compound, case, functional, remark, ⁶⁷Zn NMR quadrupolar coupling parameter C_Q [MHz]
low-density amorphous InGaZnO4 (5.53 g/cm³), "Zn atom (bonded to 4 O; to 5 O without the defect; 3.79 Å from the defect) at an O vacancy holding one H (charge -1; as H on metal; the missing O was bonded to 2 In and 1 Ga; nearest metals In at 1.4 Å, In at 2.1 Å, Ga at 2.7 Å, Ga at 3.2 Å and Zn at 3.2 Å)", LAK on r2SCAN geometries, "such values missed their lab check; a learned potential made the glass; it may ionize in a larger cell; metals trap two of the electrons, and in HSE06 such forms are almost never as stable as charge +1", -20.9